Computed values

K2MnPbS4 (I222, no. 23); r2SCAN meta-GGA; magnetic moment 0.38 μB per atom
ClCu2O2 (P2_1/m, no. 11); r2SCAN meta-GGA; magnetic moment 0.00 μB per atom
AsHfMn (P4/nmm, no. 129); r2SCAN meta-GGA; magnetic moment 0.80 μB per atom
HfMnIr2 (Fm-3m); GGA-PBE; magnetic moment 1.22 μB per atom
Er2K3Sb3 (Cmcm, no. 63); r2SCAN meta-GGA (remark: 4f moments left out); magnetic moment 0.00 μB per atom
thallium phosphide (P2_1/c, no. 14); r2SCAN+rVV10; magnetic moment 0.00 μB per atom
As12Fe4Th (Im-3, no. 204); r2SCAN meta-GGA; magnetic moment 0.00 μB per atom
Ba2CrO6Ru (P-3m1, no. 164); r2SCAN meta-GGA; magnetic moment 0.00 μB per atom
ClHYb (P4/nmm, no. 129); r2SCAN meta-GGA; magnetic moment 0.00 μB per atom
CaCs2H6Sr (Fm-3m, no. 225); r2SCAN meta-GGA; magnetic moment 0.00 μB per atom
Cs2MgBrCl3 (Pnma); r2SCAN meta-GGA; magnetic moment 0.00 μB per atom
CsMn3ZnSb3 (Pma2); r2SCAN meta-GGA; magnetic moment 0.00 μB per atom
CaP2Ru2 (I4/mmm, no. 139); r2SCAN+rVV10; magnetic moment 0.00 μB per atom
rock-salt silver bromide (Fm-3m, no. 225); rev-vdW-DF2; magnetic moment 0.00 μB per atom
GaNi2Sc (Fm-3m, no. 225); r2SCAN meta-GGA; magnetic moment 0.00 μB per atom
Ca3MnNaO5 (C2/m, no. 12); r2SCAN+U; magnetic moment 0.00 μB per atom